| Compound | System | Theory | Remark | Result |
|---|---|---|---|---|
| bare Ru(0001) | reaction Hf(NEtMe)4 → C12H31HfN4* + H* (by C-H scission; Hf(NEtMe)4 = tetrakis(ethylmethylamido)hafnium) at a full inhibitor layer of (dimethylamino)trimethylsilane (bound by SiMe3(NMe2) → SiC5H14N* + ½ H2; 1.9 per nm²), 1.57 nm² cell | r2SCAN+rVV10 | not checked against measurements; the inhibitors move aside, over an unknown barrier | reaction energy from the separated reactants to the adsorbed products -0.85 eV |
| H–H bond cleavage (H₂* → 2 H*) on Mo(110) at a Cp precoverage of 2.3 per nm² | 1.75 nm² cell | RPBE//rev-vdW-DF2 | not checked against measurements; an adsorbed state may be short-lived | ΔE_rxn (species adsorbed separately) -0.99 eV |